DFT results

We ran r2SCAN meta-GGA on the iron rhodium (110) surface (P4/nmm) and found that its E_vac − EF is 4.73 eV. When the TiZnGa2 (113) surface (P4/mmm) is calculated with r2SCAN meta-GGA, the E_vac − EF is 4.33 eV.